Computed values

| crystal | symmetry | case | method | result |
|---|---|---|---|---|
| PdGeSe4 | P2/m | - | rVV10 | average DOS within approximately ±0.2 eV of the Fermi level 0.319 states/eV per atom; G$_{VRH}$ 15.34 GPa; Young's modulus (Voigt–Reuss–Hill average) 40.86 GPa; ν$_{H}$ 0.332 |
| hexagonal AgMgZr | P6$_{3}$/mmc | - | BLYP | average DOS within approximately ±0.2 eV of the Fermi level 0.653 states/eV per atom |
| orthorhombic Ge$_{2}$Si$_{5}$Sn | Pmm2 | (100)-plane biaxial strain: -1.2% | mBJ | calculated band gap 0.7 eV |
| Hf2TaCN2 | I4mm | - | vdW-DF3-opt1 | calculated band gap 0.0 eV |